Calculated properties

We ran DD-r2SCANH with spin-orbit coupling on Na2PbP4O12 (P4/nbm) and found that its minimum direct energy gap less the fundamental gap with the dielectric-dependent hybrid DD-r²SCANH is 0.00 eV.
When GaHfTaO6 (P312) is calculated with DD-r2SCANH with spin-orbit coupling, the minimum direct energy gap less the fundamental gap with the dielectric-dependent hybrid DD-r²SCANH is 0.21 eV.
We ran DD-r2SCANH with spin-orbit coupling on CsYS2 (R-3m) and found that its minimum direct energy gap less the fundamental gap with the dielectric-dependent hybrid DD-r²SCANH is 0.64 eV.
When PbSnO2 (Imma) is calculated with DD-r2SCANH with spin-orbit coupling, the minimum direct energy gap less the fundamental gap with the dielectric-dependent hybrid DD-r²SCANH is 1.44 eV.
When Tl3CdSbO5 (C2/m) is calculated with DD-r2SCANH with spin-orbit coupling, the minimum direct energy gap less the fundamental gap with the dielectric-dependent hybrid DD-r²SCANH is 0.29 eV.
When CsK2As7 (R3) is calculated with DD-r2SCANH with spin-orbit coupling, the minimum direct energy gap less the fundamental gap with the dielectric-dependent hybrid DD-r²SCANH is 0.13 eV.
We ran DD-r2SCANH with spin-orbit coupling on Rb2Ca(SeO3)2 (R-3m) and found that its minimum direct energy gap less the fundamental gap with the dielectric-dependent hybrid DD-r²SCANH is 0.07 eV.
We ran DD-r2SCANH on BeP2O6 (P21/c) and found that its minimum direct energy gap less the fundamental gap with the dielectric-dependent hybrid DD-r²SCANH is 0.03 eV.
When Rb2Zn2W3O12 (R3) is calculated with DD-r2SCANH with spin-orbit coupling, the minimum direct energy gap less the fundamental gap with the dielectric-dependent hybrid DD-r²SCANH is 0.00 eV.
We ran DD-r2SCANH with spin-orbit coupling on cubic Pb2MgWO6 and found that its minimum direct energy gap less the fundamental gap with the dielectric-dependent hybrid DD-r²SCANH is 0.07 eV.
When CsNbN2 (Fd-3m) is calculated with DD-r2SCANH with spin-orbit coupling, the minimum direct energy gap less the fundamental gap with the dielectric-dependent hybrid DD-r²SCANH is 0.01 eV.
When KC2N3 (C2) is calculated with DD-r2SCANH, the minimum direct energy gap less the fundamental gap with the dielectric-dependent hybrid DD-r²SCANH is 0.00 eV.